{"formula": "HfZrTiTeS5", "sg": "P1, no. 1", "xc": "r2SCAN+D3(BJ)", "cell length a [Å]": 6.276, "unit cell dimension b [Å]": 6.279, "c lattice constant [Å]": 7.094, "mass per unit volume [g/cc]": 4.796, "⟨d_NN⟩ [Å]": 2.502}
{"formula": "InGaAlVAs4", "sg": "Pm, no. 6", "case": "+0.8% uniaxial strain along [100]", "xc": "DFT (r2SCAN)", "cell length a [Å]": 7.084, "unit cell dimension b [Å]": 4.093, "c lattice constant [Å]": 7.136, "mass per unit volume [g/cc]": 4.774, "⟨d_NN⟩ [Å]": 2.485, "minimum first-shell distance around As [Å]": 2.447}
{"formula": "KAlS2", "sg": "C2/c, no. 15", "xc": "DFT (r2SCAN)", "cell length a [Å]": 7.818, "unit cell dimension b [Å]": 10.82, "c lattice constant [Å]": 5.804, "mass per unit volume [g/cc]": 2.014, "⟨d_NN⟩ [Å]": 2.500, "β angle of the conventional unit cell [°]": 119.1}
{"formula": "ordered MgScMo0.5W0.5O4", "sg": "C2/m, no. 12", "case": "-0.75% uniaxial strain along [010]", "xc": "hybrid DFT (HSE06)", "remark": "not the ground state", "cell length a [Å]": 10.61, "unit cell dimension b [Å]": 6.266, "c lattice constant [Å]": 5.854, "mass per unit volume [g/cc]": 5.571, "⟨d_NN⟩ [Å]": 2.011, "minimum first-shell distance around O [Å]": 1.963}